## Ti(N(CH3)2)2Cl2 adsorbed on Si-terminated C54-TiSi2(111) precovered with 13.9 H per nm², supercell area of 1.36 nm²
rev-vdW-DF2 results
remark: this method missed its lab check on clean surfaces; the surface itself rearranges; may include a further rebuilding of the surface; it binds differently on the clean surface
change in adsorption energy from the clean surface (positive if weaker): 1.07 eV